{"formula": "CrTaF₇", "sg": "Imma, No. 74", "xc": "r2SCAN+rVV10", "formation energy [eV per atom]": -3.21}